Within binary-encounter-Bethe (BEB) theory on Hartree-Fock orbitals with an ωB97M-V threshold, gaseous Se(NH2)(NHtBu) (name: amido(tert-butylamido)selenium) (remark: not checked against measurements) is found to have an electron energy at the peak of the ionization cross section of 74 eV.

Within RPBE on r²SCAN geometries, the recoil ejection of H from the surface of Si0.5Ge0.5(100)-(2×1), with one H on each dimer atom, then modified (added O: 13.1 per nm²) (kick along the outward normal to the H atom, which has 1 H-O bond to the surface and is outermost, 1.22 nm² cell at 0 K) (remark: not checked against measurements) is found to have a frozen-atom removal energy (to take neutral H far away with every atom frozen) of 4.93 eV.

Within rev-vdW-DF2 on r²SCAN+rVV10 geometries, the reaction Ca-O + H2 → Ca-H + H-O of one molecule with one Ca-O bond in a-CaMgSi2O6 (bond length 2.47 Å (representative site), attacked Ca bonded to 5 O, leaving O bonded to 1 Si, 2 Mg and 1 Ca, angles to the bond 92°, 97° and 117°) (remark: barely checked against measurements; a learned potential made the glass; other bonds change too; probably about 0.2 eV too low, to judge by coupled cluster on molecules; the search is unsure in glasses with a metal; includes a lasting rearrangement of the glass) is found to have a transition-state energy (relative to the free gas and the empty glass) of 2.69 eV.

the vapor-phase abstraction reaction of Ga(CH3)3 with fluorine atoms producing Ga(CH2)(CH3)2 and HF was studied in PW6B95-D3(BJ)//ωB97X-D3(BJ) (remark: the same calculation in ωB97M-V missed its lab check on activation energies; the saddle lies below the separated products), where its activation enthalpy at 298 K (from separated reactants, doublet path) equals -154.1 kJ/mol.

the reaction Sc(MeCp)3(g) + 1/2 Si2H6(g) → ScSi(s) + 3 cyclo[C(CH2)CHCHCHCH](g) + 3 H2(g) was studied in ωB97M-V with measured sublimation enthalpies and rev-vdW-DF2's formation energy of the solid (remark: this method missed its lab check), where its reaction enthalpy at 298 K equals 5.26 eV.

Within HISS + transition-state theory with r²SCAN prefactors, oxygen vacancy in amorphous indium–gallium–zinc oxide (In:Ga:Zn atomic ratio 3:1:1) (structure 6, 168 atoms per cell) (remark: a learned potential made the glass; not checked against measurements) is found to have a log10 of the diffusivity's Arrhenius prefactor in cm²/s (charge +2, 100 to 400 °C) of 0.2.

B/Rh(110) (single adatom) was studied in transition-state theory on RPBE with PBEsol's prefactor (remark: the same calculation in r2SCAN+rVV10 missed its lab check on barriers), where its rate per path of hopping in the second easiest direction (25 °C) equals 9.4e-09 s⁻¹, its rate per path of hopping in the second easiest direction (100 °C) equals 0.00015 s⁻¹, its rate per path of hopping in the second easiest direction (250 °C) equals 9.3 s⁻¹ and its rate per path of hopping in the second easiest direction (400 °C) equals 4200 s⁻¹.

Within r²SCAN+rVV10//rev-vdW-DF2, adsorbed (CH3)3CNH2 on Ru(0001) with preadsorbed CH2CHCH2 at 2.9 per nm² (slab cell with a surface area of 1.02 nm²) (remark: the same calculation in rev-vdW-DF2 missed its lab check on clean surfaces) is found to have an adsorption energy (negative if bound) of -1.21 eV and a change in adsorption energy from the clean surface (positive if weaker) of 0.44 eV.

A Nb-on-Ga substitution (NbGa) in CuAu-I Ga0.5Al0.5As (atomically ordered alloy) was studied in DFT-HSE06, where its zero phonon line (electron capture at charge +1) equals 1.34 eV, its relaxation energy (electron capture at charge +1) equals 0.15 eV, its mean phonon energy (electron capture at charge +1) equals 33 meV, its lower bound on the Huang Rhys factor (electron capture at charge +1) equals 4.5, its classical barrier to nonradiative capture (electron capture at charge +1) equals 2.43 eV and its emission peak if radiative (electron capture at charge +1) equals 1.20 eV.

Within TASK, interstitial oxygen close to the interface of a-HfO2 on 1L MoS2 (0.4 Å into the monolayer MoS2 from interface 1, bonded to 3 Hf at charge +1, bonded to 3 Hf at charge -2) (remark: one site in one model; shallow levels aren't counted; includes a wider rearrangement of the stack; the defect moves or rebonds away from this site; its depth differs with its charge) is found to have a stable charge with the Fermi level at the VBM of monolayer MoS2 of 0.00 e and a stable charge with the Fermi level at the CBM of monolayer MoS2 of -2 e.

the ligand exchange [Bi(H2O)8]³⁺ + Br⁻ → [BiBr(H2O)7]²⁺ + H2O in water was studied in DLPNO-CCSD(T)/CBS//B3LYP-D4 plus ωB97M-V/SMD solvation with no outer waters (remark: the same calculation in ωB97M-V/SMD missed its lab check; the method's mean absolute error on like measurements is 9.5 log units), where its log10 of the binding constant at 25 °C equals 11.4.

Within RPBE, a single Ru adatom on Cu(100) with Co in a quarter of its top layer (remark: not checked against measurements; the added element's arrangement is assumed) is found to have a barrier for exchange with a surface atom of 0.562 eV.

Within r²SCAN+rVV10, a neutral Ge atom on C's site in diamond(001)-2×1-H (in-plane supercell area 1.01 nm²) is found to have a Bader charge of the Ge atom (in the sixth atomic layer) of 1.70 e and a Bader charge of the Ge atom (in the ninth atomic layer) of 1.70 e.

an O-terminated IrO2(100) / Hf0.5Zr0.5O2 (001) (monoclinic, space group P21/c) / O-terminated IrO2(100) capacitor with shorted electrodes (8 cation planes thick, ordered alloy, clamped to the polar phase's lattice, twofold axis a along the polar phase's long axis, rutile IrO2 strained to fit the film, abrupt single-domain model) was studied in spin-polarized r²SCAN+rVV10 on geometries relaxed without spin (remark: not checked against measurements; the reference film became distorted at an interface), where its energy relative to the same capacitor with a polar film equals 12 meV per formula unit.

interstitially incorporated Mo in amorphous CaMgSi2O6 (q = 0, ensemble mean over amorphous models, lowest-energy site in each) was studied in DFT-r2SCAN (remark: not checked against measurements; a learned potential made the glass), where its solution energy (against bulk Mo) equals 3.53 eV and its solution energy (against a free Mo atom) equals -2.08 eV.

Si–Ge bond oxidation in SiF3-Ge(SiH3)3 (SiGe model cluster) by aqueous HO2⁻ (reactants plus 3 explicit H2O, etchant conc. 1 M, multistep oxidative route) was studied in PBE0-D3(BJ)/SMD//B3LYP-D4 (remark: this method missed its lab check), where its Gibbs energy of the reactant complex relative to the separated reactants (25 °C) equals 23.8 kJ/mol, its Gibbs energy of the intermediate relative to the separated reactants (adduct, 25 °C) equals -54.9 kJ/mol, its Gibbs energy of the second transition state relative to the separated reactants (Ge-O forms, Si-Ge breaks, O-O breaks and H transfer, 25 °C) equals -32.4 kJ/mol and its Gibbs energy of the product complex relative to the separated reactants (25 °C) equals -482.3 kJ/mol.

The nearest metal to an H on metal at an O vacancy holding two H (charge 0) in amorphous oxide of In and Zn in the atomic ratio 1:1 was studied in r²SCAN ΔSCF (remark: not checked against measurements; a learned potential made the glass; some sites aren't minima in HSE06; some sites include a lasting rearrangement of the glass), where its core-level Zn 2p binding-energy shift (relative to its element's mean in the defect-free film, highest of 5 sites where that is Zn) equals 0.34 eV and its scatter (1σ) of the core-level Zn 2p binding-energy shift (over 5 sites where that is Zn) equals 0.22 eV.

an O vacancy near the interface of SiO2 on Si(001) (model 3) (2.0 Å into the amorphous SiO2 from interface 1, total charge 0, reaction: Si-Si + NH3 → Si-NH2 + H-Si) was studied in DFT-r2SCAN (remark: one path at one site in one model; an end point may not be fully relaxed; may include a change elsewhere in the stack; more than one step, with one saddle converged; the path dips below its end; only H's modes are counted, with one too many at the saddle; not checked against measurements), where its zero-point correction to the forward barrier (with hydrogen) equals -0.050 eV, its zero-point correction to the forward barrier (with deuterium) equals -0.035 eV, its zero-point correction to the reverse barrier (with hydrogen) equals 0.049 eV, its zero-point correction to the reverse barrier (with deuterium) equals 0.035 eV, its zero-point correction to the reaction energy (with hydrogen) equals -0.099 eV and its zero-point correction to the reaction energy (with deuterium) equals -0.070 eV.

C_O with added H near the a-Al2O3/a-InGaZnO4 interface (1.2 Å from interface 1 on the amorphous InGaZnO4 side) was studied in DFT-r2SCAN (remark: one site in one model; one charge is only metastable; the glass itself may hold the carrier; the passivant doesn't stay bonded at the defect; includes a wider rearrangement of the stack; the same calculation in HSE06 missed its lab check), where its transition level above valence band of amorphous InGaZnO4 (+3/+2) equals 2.37 eV and its transition level above valence band of amorphous InGaZnO4 (+2/+1) equals 1.59 eV.

A Hf-on-Al substitution complexed with a Zr-on-Al substitution (HfAl–ZrAl) in AlN (lowest-energy structure taken separately for each charge) was studied in DFT-HSE06 (remark: not checked against measurements), where its relaxation volume (charge -1, Fermi level at the valence band top) equals 18.5 Å³, its relaxation volume (charge -1, Fermi level at the conduction band bottom) equals 11.5 Å³, its slope of the formation energy with tensile biaxial strain in the (001) plane (charge -1, Fermi level at the valence band top) equals -646 meV/%, its slope of the formation energy with tensile strain under uniaxial stress along [100] (charge -1, Fermi level at the valence band top, minimum over orientations) equals -258 meV/% and its slope of the formation energy with tensile strain under uniaxial stress along [100] (charge -1, Fermi level at the valence band top, maximum over orientations) equals -215 meV/%.

Within r²SCAN+rVV10, the reaction Si-H + H2S → Si-SH + H2 of one molecule with one Si-H bond in amorphous Si:H at 10 at.% H concentration (cell composition H12Si108) (one 1.5 Å bond picked to give a low product, attacked Si with 1 H + 3 Si and leaving H with 1 Si) (remark: a learned potential made the glass; other bonds change too; some cells of the glass have a lower form) is found to have a zero-point correction to the energy of the molecule beside the bond before it reacts (relative to the free gas and the empty glass) of 0.07 eV.

Within RPBE//rev-vdW-DF2, the reaction AlH2(Me-amd)* → AlH(Me-amd)* + H* on Co(0001) (Me-amd: N,N'-dimethylacetamidinate) (remark: the barrier may be too low, as DFT didn't follow the whole path; the top lies below the separated reactants or products) is found to have an activation barrier from the adsorbed reactant of -0.21 eV and an energy of the transition state relative to the gas-phase reactant of -0.71 eV.

Within DD-PBE0 on HSE06 geometries, Bi at a substitutional site complexed with Se at a substitutional site (BiSi–SeSi) in Si (charge 0, spin 1/2, about C3v symmetry, nucleus: Si with 4 Si at 2.36 to 2.37 Å, 5.81 Å from the atom with the most spin, mean of 6 alike) (remark: probably depends on the cell's size; the isotropic part lacks core polarization) is found to have an isotropic ²⁹Si hyperfine coupling a of -19.7 MHz and an axial ²⁹Si hyperfine coupling b (A∥ = a + 2b) of -0.43 MHz.

A C atom (in C4H13N2OTi; bonded to 3 H and N; C-N 1.44 Å; one of 2 alike) of the adsorbed product of the step O-Ti(NMe2)3* + H2O → O-Ti(NMe2)2(OH)* + HNMe2 (earlier: Ti(NMe2)4 binds at O-H and loses NMe2 as HNMe2) on a-Ta2O5 functionalized with OH at 4.7 groups/nm² (surface coverage 0.79 nm⁻²) was studied in r²SCAN ΔSCF on r²SCAN+rVV10 geometries (remark: not checked against measurements; one small patch, and a learned potential made the glass; the surface is metastable, as it has a lower form; the product may have lower forms), where its core-level C 1s binding-energy shift (relative to C bonded to 3 H and N in gaseous Ti(NMe2)4, a mean over 8 such atoms) equals -0.26 eV, its initial-state part of the C 1s shift (relative to C bonded to 3 H and N in gaseous Ti(NMe2)4, a mean over 8 such atoms) equals 0.51 eV and its final-state (screening) part of the C 1s shift (relative to C bonded to 3 H and N in gaseous Ti(NMe2)4, a mean over 8 such atoms) equals -0.77 eV.

Within DD-RSH-CAM, Zr on Al's site in MgAl2O4 spinel in Fd-3m (remark: less sure for a partly filled d or f shell; the host's gap may be too wide; this method missed its lab check) is found to have a transition level above valence band (+1/0) of 7.12 eV, a transition level below conduction band (+1/0) of 2.11 eV, a transition level above valence band (0/-1) of 8.19 eV, a transition level below conduction band (0/-1) of 1.05 eV, a transition level above valence band (-1/-2) of 8.83 eV and a transition level below conduction band (-1/-2) of 0.40 eV.

Within r²SCAN+rVV10, a vacuum-separated Hf0.5Zr0.5O2 (100) slab containing 8 cation planes and constructed from the tetragonal structure (space group P42/nmc) ((hkl) in the 3.6 × 3.6 × 5.2 Å cell setting, Hf/Zr ordered in alternate planes, 1×2 in-plane supercell, no adsorbates) (remark: not checked against measurements; it may have no barrier to the lower form; only metastable) is found to have a mean cation Bader charge in cation layer 1 (counted from the face with the higher vacuum level) of 2.61 e, a mean cation Bader charge in cation layer 2 (counted from the face with the higher vacuum level) of 2.65 e, a mean cation Bader charge in cation layer 3 (counted from the face with the higher vacuum level) of 2.68 e, a mean cation Bader charge in cation layer 4 (counted from the face with the higher vacuum level) of 2.67 e, a mean cation Bader charge in cation layer 5 (counted from the face with the higher vacuum level) of 2.68 e and a mean cation Bader charge in cation layer 6 (counted from the face with the higher vacuum level) of 2.67 e.

V_O + 2 H near the m-HfO2(001)/a-SiO2 interface (distance to interface 1 = 5.9 Å, in m-HfO2) was studied in DFT-HSE06 (remark: one site in one model; the passivant doesn't stay bonded at the defect; not checked against measurements), where its binding energy (positive if bound) relative to 2 separate atoms of interstitial H 4.7 Å into the monoclinic HfO2 (Fermi level at the VBM of monoclinic HfO2) equals -0.31 eV.

Within r²SCAN on HSE06 geometries, an O vacancy complexed with H at an interstitial site (V(O)–H(i)) in theta-Al2O3 (S = 1/2 center of charge 0 and roughly Cs symmetry, on the O site coordinated by 3 Al at 1.79 Å on average) (remark: this charge is never the stable one) is found to have a net spin on all the Al atoms of 0.56 electrons, a net spin on all the H atoms of 0.19 electrons and a net spin on all the O atoms of 0.25 electrons.

A N-on-O substitution (NO) in monoclinic O2Zr in P2_1/c, no. 14 (3-coordinate O site, mean O–Zr bond length 2.09 Å, spin-only moments 0 μB (charge +1) and 1 μB (charge 0)) was studied in DFT-HSE06 (remark: one charge is never the lowest (negative U); a lower electronic state was found; one vibration describes it poorly; from an extrapolated curve; such barriers missed their lab check, and real ones can be far lower), where its classical capture barrier from the configuration-coordinate curves (electron capture at charge +1) equals 0.04 eV and its Marcus capture barrier (electron capture at charge +1) equals 0.00 eV.

Within DFT-r2SCAN, interstitially incorporated Ir in amorphous ZrSiO4 (q = +2, ensemble mean over amorphous models, lowest-energy site in each) (remark: this method missed its lab check; a learned potential made the glass) is found to have a distance from Ir to its nearest atom of 1.98 Å.

Within DD-RSH-CAM, interstitial Pd in α-quartz SiO2 in P3221 is found to have a distance from the Pd atom to its nearest neighbour, O (charge +3) of 1.92 Å.

A surface O atom (bonded to H and Zn, and to In of the adsorbate; donating an H bond to O; 0.6 Å above the adsorbate-free surface's top heavy atom) beside the adsorbed product of the step O-InEt2* + H2O → O-InEt(OH)* + C2H6 (earlier: InEt3 binds at O-H and loses Et as C2H6) on hydroxyl-terminated wurtzite ZnO(0001) with bridging OH at a surface density of 5.6 nm⁻² (surface coverage 0.92 nm⁻²) was studied in PBEsol ΔSCF on r²SCAN+rVV10 geometries (remark: its lab check passed, but had no case like this; the slab has an unscreened polarization field; the slab's own field lowers the top's lines by roughly 0.2 eV against the substrate's; the product may have lower forms), where its core-level O 1s binding energy (from the vacuum level of the adsorbate-free surface, calibrated to one measured line) equals 534.52 eV and its core-level O 1s binding-energy shift (relative to the substrate's own line) equals 0.99 eV.